Calculated properties

Crystal & Space group & Functional & V/N [Å3/atom] \\
\hline
MgCd2ZnTe4 & Cm & DFT (PBE) & 34.1 \\
Al10MoW & P312 & DFT (PBE) & 15.5 \\